First-principles data

- FeNiB2 (space group Amm2): DFT (r2SCAN) net magnetization 0.4 μ_B/atom
- spinel MnRh2O4, biaxially strained by +1.2% in the (001) plane: DFT (PBEsol) net magnetization 0.0 μ_B/atom